Computed values

YMnFeGe2 (space group No. 22) by v2-sregTM → near-Fermi-level density of states (DOS, window half-width ≈ 0.4 eV) 0.521 states/eV per atom, spin polarization ratio near the Fermi energy -18.80 %, maximum local spin moment 2.425 Bohr magnetons
Sn5Ge7 (space group No. 8) by HSEsol → near-Fermi-level density of states (DOS, window half-width ≈ 0.4 eV) 0.035 states/eV per atom